The (11-20) surface of MgHgSeS (P3m1) was studied in r²SCAN+rVV10, where its γ_surf equals 0.46 J/m2.

Bi3O7V(001) (P-1) was studied in r²SCAN+rVV10, where its γ_surf equals 0.51 J/m2.

Within r2SCAN meta-GGA, spinel Co2MgO4(210) (nonmagnetic calculation) (remark: may be polar) is found to have a γ_surf of 2.39 J/m2.

Within r2SCAN meta-GGA, Fe7Ti(211) (Im-3m) is found to have a γ_surf of 2.52 J/m2.

Within r2SCAN meta-GGA, Ag3SnTe3(001) (P2_1/c) is found to have a γ_surf of 0.18 J/m2.

Within r2SCAN meta-GGA, CoMgNi(013) (Imma) is found to have a γ_surf of 1.83 J/m2.

BiSb3Te6(11-20) (R3m) was studied in r²SCAN+rVV10, where its γ_surf equals 0.53 J/m2.

Mg2PSb3Si2(30-1) (C2) was studied in r2SCAN meta-GGA, where its γ_surf equals 0.60 J/m2.

Within r²SCAN+rVV10, the (100) surface of SbAs3Te6 (Cm) is found to have a γ_surf of 0.21 J/m2.

Within r2SCAN meta-GGA, fcc Cu(100) is found to have a γ_surf of 1.76 J/m2. When the (100) surface of Cu (Fm-3m) is measured, the surface energy is 1.7 J/m² (single crystal, (100) face, 300 K).

Be2Te3Zn(33-1) (Cc) was studied in r²SCAN+rVV10, where its γ_surf equals 0.52 J/m2.

Within r2SCAN meta-GGA, As3Ga5Se3(101) (Cm) is found to have a γ_surf of 0.58 J/m2.

Ba8In8O19(110) (Cm) was studied in r2SCAN meta-GGA, where its γ_surf equals 0.95 J/m2.

AlAs4In3(110) (P-43m) was studied in r2SCAN meta-GGA, where its γ_surf equals 0.63 J/m2.

antiperovskite Ca3NSb(211) was studied in r2SCAN meta-GGA, where its γ_surf equals 1.07 J/m2.

IrNa2Sr6(110) (Fm-3m) was studied in r2SCAN meta-GGA, where its γ_surf equals 0.33 J/m2.

Within r2SCAN meta-GGA, the (10-13) surface of Ca2ZnO3 (P-3m1) is found to have a γ_surf of 0.89 J/m2.

The (10-11) surface of TiV2GaC2 (P63/mmc) was studied in r2SCAN meta-GGA, where its γ_surf equals 2.32 J/m2.

Within r2SCAN meta-GGA, CrB-type BNb(111) is found to have a γ_surf of 3.14 J/m2.

Within r2SCAN meta-GGA, the (111) surface of Nb2C (Pnma) is found to have a γ_surf of 2.91 J/m2.

Within r²SCAN+rVV10, the (301) surface of K2CuCl5 (I4mm) is found to have a γ_surf of 0.25 J/m2.

Within r2SCAN meta-GGA, the (111) surface of Sm4IrTl (F-43m) is found to have a γ_surf of 0.99 J/m2.

GeO4Ti(110) (Cmmm) was studied in r2SCAN meta-GGA, where its γ_surf equals 1.05 J/m2.

Within r2SCAN meta-GGA, the (101) surface of Hf2N (Pnnm) is found to have a γ_surf of 2.42 J/m2.

Within r2SCAN meta-GGA, Cu2GaHf(11-22) (P6_3/mmc) is found to have a γ_surf of 2.03 J/m2.

In3Sb2Te(010) (Immm) was studied in r²SCAN+rVV10, where its γ_surf equals 0.44 J/m2.

The (001) surface of BaInAs (P4/nmm) was studied in r²SCAN+rVV10, where its γ_surf equals 0.44 J/m2.

NbSiZr(110) (Pnma) was studied in r2SCAN meta-GGA, where its γ_surf equals 2.35 J/m2.

GeTe6Ti(10-1) (C2/m) was studied in r²SCAN+rVV10, where its γ_surf equals 0.25 J/m2.

The (001) surface of BiNiO(AsO4) (P-1) was studied in r²SCAN+U, where its γ_surf equals 0.70 J/m2.

Within r2SCAN meta-GGA, the (100) surface of Al4AsP3 (P-43m) is found to have a γ_surf of 1.45 J/m2.

Within r²SCAN+rVV10, Ag4Se4Sn(311) (Cmcm) is found to have a γ_surf of 0.41 J/m2.